Computed values

DFT (r2SCAN) gives GaAl2P2Sb [I-4m2, No. 119] a hole mass (harmonic mean over directions) of 0.252 m_e.
DFT (LDA) gives K2Na2HgAs2 [R-3m, No. 166] a hole mass (harmonic mean over directions) of 1.036 m_e.
DFT (PBEsol) gives MgBePbGeP4 [I-4] a hole mass (harmonic mean over directions) of 0.198 m_e, a shear modulus (Hill average) of 36.23 GPa, a Young's modulus (Hill average) of 92.55 GPa, an elastic constant C11 of 102.6 GPa, an elastic constant C12 of 52.77 GPa and an elastic constant C13 of 53.39 GPa.
mBJ predicts that MgZnGeO4 [Imma] (remark: doubtful) has a hole mass (harmonic mean over directions) of 1.750 m_e.